Computed values

HSE12s gives a two-dimensional crystal of H1 I1 Se1 Zr1 (R3m) (2 ML) a computed band-gap energy of 0.95 eV.